First-principles data

PBEsol+DMFT predicts that MgYNi4 (F-43m, no. 216) has a largest paramagnetic-state d-shell local moment at long times of 0.105 μB, a largest instantaneous d-electron local moment of 0.993 μB and a quasiparticle mass renormalisation of 1.532.

PBEsol+DMFT gives MnFe3Ni12 (P4/mmm) (-0.5% uniaxial strain along [110]) a largest paramagnetic-state d-shell local moment at long times of 3.420 μB and a largest instantaneous d-electron local moment of 3.605 μB.

PBEsol+DMFT predicts that Sc2MnCo3 (Cmmm, no. 65) (using the Sc2MnRh3 cell parameters) has a largest paramagnetic-state d-shell local moment at long times of 3.564 μB and a largest instantaneous d-electron local moment of 3.720 μB.

PBEsol+DMFT gives FeIr2Co (Pmmn, no. 59) ((001)-plane biaxial strain: +2%, cell clamped out of plane) a largest paramagnetic-state d-shell local moment at long times of 1.554 μB, a largest instantaneous d-electron local moment of 2.282 μB and a quasiparticle mass renormalisation of 2.443.

PBEsol+DMFT gives ZrVS2 (Pmma, no. 51) (using the ZrTiS2 cell parameters) a largest paramagnetic-state d-shell local moment at long times of 1.527 μB, a largest instantaneous d-electron local moment of 2.345 μB and a quasiparticle mass renormalisation of 2.656.

PBEsol+DMFT predicts that V6O (P-31m, no. 162) has a largest paramagnetic-state d-shell local moment at long times of 0.335 μB, a largest instantaneous d-electron local moment of 1.937 μB and a quasiparticle mass renormalisation of 1.417.

PBEsol+DMFT predicts that TaMoO5 (P4/nmm, no. 129) has a largest paramagnetic-state d-shell local moment at long times of 0.509 μB, a largest instantaneous d-electron local moment of 1.612 μB and a quasiparticle mass renormalisation of 1.483.

PBEsol+DMFT gives MoRh2Co (Cmcm, no. 63) a largest paramagnetic-state d-shell local moment at long times of 0.382 μB, a largest instantaneous d-electron local moment of 1.784 μB and a quasiparticle mass renormalisation of 1.415.

PBEsol+DMFT gives AuNiS2 (P63/mmc, no. 194) a largest paramagnetic-state d-shell local moment at long times of 0.278 μB, a largest instantaneous d-electron local moment of 1.141 μB and a quasiparticle mass renormalisation of 1.371.

PBEsol+DMFT predicts that L10 MnGa (under uniaxial strain of +3% in the [110] direction) (remark: not the ground state) has a largest paramagnetic-state d-shell local moment at long times of 2.400 μB and a largest instantaneous d-electron local moment of 2.866 μB.

PBEsol+DMFT gives Ag2Sb2MnSe6 (C2/c) a largest paramagnetic-state d-shell local moment at long times of 4.202 μB and a largest instantaneous d-electron local moment of 4.285 μB.

PBEsol+DMFT gives K3NbSe2Te2 (Fmm2) a largest paramagnetic-state d-shell local moment at long times of 0.011 μB and a largest instantaneous d-electron local moment of 1.681 μB.

PBEsol+DMFT gives Mo2WGe2 (P4/mbm, no. 127) a largest paramagnetic-state d-shell local moment at long times of 0.125 μB, a largest instantaneous d-electron local moment of 1.752 μB and a quasiparticle mass renormalisation of 1.092.

PBEsol+DMFT predicts that Nb2V2CN3 (Cmmm, no. 65) has a largest paramagnetic-state d-shell local moment at long times of 0.432 μB, a largest instantaneous d-electron local moment of 1.825 μB and a quasiparticle mass renormalisation of 1.465.

PBEsol+DMFT predicts that Sr2FeNbO6 (C2/m, no. 12) (under uniaxial strain of +2.4% in the [010] direction) (remark: not the ground state) has a largest paramagnetic-state d-shell local moment at long times of 4.683 μB and a largest instantaneous d-electron local moment of 4.713 μB.

PBEsol+DMFT gives Hf2Pt2Co2ZnGa (P-4m2, no. 115) a largest paramagnetic-state d-shell local moment at long times of 0.937 μB, a largest instantaneous d-electron local moment of 1.571 μB and a quasiparticle mass renormalisation of 2.877.

PBEsol+DMFT gives CoCu11 (C2/m, no. 12) (ε_biax = +1.5% in the (010) plane) a largest paramagnetic-state d-shell local moment at long times of 1.332 μB, a largest instantaneous d-electron local moment of 1.724 μB and a quasiparticle mass renormalisation of 2.951.

PBEsol+DMFT predicts that KNiRhCl6 (P-31m) has a largest paramagnetic-state d-shell local moment at long times of 1.842 μB and a largest instantaneous d-electron local moment of 1.882 μB.

PBEsol+DMFT gives MnFe2Ni5 (Cmmm) a largest paramagnetic-state d-shell local moment at long times of 3.037 μB and a largest instantaneous d-electron local moment of 3.328 μB.

PBEsol+DMFT gives SrMnPb (P4/nmm, no. 129) (using the SrMnGe cell parameters) a largest paramagnetic-state d-shell local moment at long times of 3.188 μB and a largest instantaneous d-electron local moment of 3.407 μB.

PBEsol+DMFT gives FeCo3Ni (P21/m) (on the lattice of FeCo3Pt) a largest paramagnetic-state d-shell local moment at long times of 2.493 μB and a largest instantaneous d-electron local moment of 2.746 μB.

PBEsol+DMFT gives β-TaRu (external pressure of 1.5 GPa) a largest paramagnetic-state d-shell local moment at long times of 0.242 μB, a largest instantaneous d-electron local moment of 1.515 μB and a quasiparticle mass renormalisation of 1.176.

PBEsol+DMFT gives ZnNi5 (Cmmm, no. 65) (under uniaxial strain of +3% in the [100] direction) a largest paramagnetic-state d-shell local moment at long times of 0.248 μB, a largest instantaneous d-electron local moment of 1.014 μB and a quasiparticle mass renormalisation of 2.085.

PBEsol+DMFT gives Cu3NiSe2S2 (Cmm2, no. 35) a largest paramagnetic-state d-shell local moment at long times of 0.176 μB, a largest instantaneous d-electron local moment of 1.123 μB and a quasiparticle mass renormalisation of 1.159.